Calculated properties

Calculations on MgCdO2 (space group Pmmn) (on the lattice of MgZnO2) with HSEsol yield a calculated E_g of 3.12 eV. Calculations on BaSr2Ga4O9 (space group R32) (on the lattice of BaSr2In4O9) with revM06 yield a calculated E_g of 4.20 eV. With DFT-r2SCAN, we obtain for CuAu5 (space group P-3m1) a calculated E_g of 0.00 eV. With DFT-HSE06, we obtain for Pd2CoAuAs2 (space group P-4m2) a calculated E_g of 0.00 eV.